Simulation summary

r²SCAN predicts that BaCu2S2 in P-3m1 has a barium 5p occupation number per atom of 6.0, an occupied Ba 5p band centre relative to the VBM of -13.32 eV, a copper 3d occupation number per atom of 9.8, an occupied Cu 3d band centre relative to the VBM of -1.99 eV, a sulfur 3p occupation number per atom of 5.2 and an occupied S 3p band centre relative to the VBM of -3.88 eV.
r²SCAN+U+rVV10 predicts that CsHg2MnCl8 in P-1 has a mean Cs Bader volume of 38.5 Å3, a mean Hg Bader volume of 24.8 Å3, a mean Mn Bader volume of 9.7 Å3 and a mean Cl Bader volume of 29.7 Å3.